Calculated properties

- H-terminated Si(110) (one H per surface Si atom), etch step (*Si)(*SiH)2SiH + H2(g) → (*SiH)2SiH2 + *SiH (H2 breaking the Si-Si back bond), lateral cell size: 1.25 nm²: HSE06-D3(BJ)//r²SCAN+rVV10 with a ωB97M-V cluster correction (remark: not checked against measurements) adsorption energy before reaction (negative if bound) -0.04 eV, reaction energy (from the separated reactants to the product) 0.34 eV
- α-cristobalite SiO2(101) surface with 4.9 single silanols/nm², etch step (*O)3SiCl + H2O(g) → (*O)2SiCl(OH) + *OH (H2O breaking the Si-O back bond), lateral cell size: 1.63 nm²: HSE06-D3(BJ)//r²SCAN+rVV10 with a ωB97M-V cluster correction (remark: not checked against measurements) adsorption energy before reaction (negative if bound) -0.62 eV, reaction energy (from the separated reactants to the product) 0.00 eV